Task: estimate the PBEsol+D3(BJ)+U result for C2ZnN2S2 [P21/c, No. 14].
Answer: theoretical minimum direct band gap 3.118 eV

Task: estimate the AM05 result for AlAcSrO4 [I4mm, No. 107].
Answer: theoretical minimum direct band gap 3.357 eV

Q: What does AM05 give for ZrSrGe2O7 [C2, No. 5]?
A: The theoretical minimum direct band gap is 4.061 eV.

Q: What does HSE06 give for K2TeBr4I2 [I4/m, No. 87] (biaxial ε_∥ = +3%, (001) plane)?
A: The theoretical minimum direct band gap is 2.744 eV.